First-principles data

Within vdW-DF-cx, the (0001) surface plane of TaW₂Mo₂ [#166] (d_slab = 13.7 Å) is found to have an E_vac − E_F of 3.75 eV.

Ti3V [Cmcm] was studied in DFT-LDA (remark: doubtful: it includes the strain energy of another functional's geometry), where its E_form equals 0.09 eV per atom.

LaCrAs₂ [#166] was studied in MACE-MPA-0 (machine-learned potential), where its softest optical mode frequency at q = 0 (negative if unstable) equals 127.6 1/cm.

Within HSE06 hybrid DFT, the (10-10) surface of AlSiO3 [P-31m] (12.3 Å film) is found to have an E_vac − E_CBM of 1.60 eV.

A free-standing 2D crystal of SnSbTe₃ [#11] (1 monolayer) was studied in HSE06 hybrid DFT (remark: doubtful: it includes the strain energy of another functional's geometry), where its E_form equals -0.14 eV per atom.

Within HSE06 hybrid DFT, the point defect C_O (site 2 of 3) in monoclinic In₂Ge₂O₇ (7.14% C-doped) is found to have an a-axis lattice constant of 6.674 Å, a unit-cell parameter b of 8.776 Å, a unit-cell parameter c of 5.054 Å, an average distance from the dopant site to its nearest neighbor of 1.880 Å and an atomic volume change ΔΩ/Ω_0 of 1.745 %.

The point defect Br_Te in Sc₅SbTe₄ [#87] (1/12 substitution) was studied in r2SCAN meta-GGA, where its energy of substitution equals 0.61 eV.

BeHg2Te3 [P1] was studied in r2SCAN meta-GGA, where its a-axis lattice constant equals 4.416 Å, its unit-cell parameter b equals 7.725 Å and its unit-cell parameter c equals 11.74 Å.

Within HSE06 hybrid DFT, the (100) surface plane of tetragonal CsTcO₄ (d_slab = 9.0 Å) is found to have a computed band gap E_g of 4.65 eV.

Within MACE-MPA-0 (machine-learned potential), PbFe2HfO6 [Pmn21] (remark: not the ground state) is found to have a V/N of 12.1 Å^3/atom.

Within HSE12s, a (001) surface slab of CaTiF₆ (~8 Å thick, outermost F replaced by Cl) is found to have a computed lowest direct band-gap energy E_dir of 5.025 eV.

Within MACE-MPA-0 (machine-learned potential), Fe₂CoPdNi₂ [#12] (remark: without LO-TO splitting) is found to have a highest Γ-point phonon frequency of 239 1/cm.

The (100) surface of SrPd2Si2 [I4/mmm] (8.5 Å film) was studied in HSE06 hybrid DFT (remark: doubtful: it includes the strain energy of another functional's geometry), where its specific surface energy equals 1.04 J m⁻².

Within PET-OMAD-S (machine-learned potential), the point defect Ag_Zn (5-fold site) in BaPtZn₃ [#107] (1/15 substitution) is found to have an energy of substitution of 0.07 eV.

Within r2SCAN meta-GGA, the point defect Rh_Ga[0] in Mg₃RhPd₂Ga₃ [#189] (27-atom supercell) is found to have an average outward relaxation of the first-neighbor shell around the defect of 0.008 Å and a maximum atomic displacement in the host lattice of 0.329 Å.

Within DFT-LDA, the point defect Snᵢ[0] in Sn₂Ge₆SeTe₇ [#1] (32-atom supercell, elemental reference states) (remark: doubtful: it includes the strain energy of another functional's geometry) is found to have a defect formation enthalpy ΔH_f of 1.81 eV.